DFT results

Ca₂PoTe (space group #123) by r²SCAN -> static k value 12.2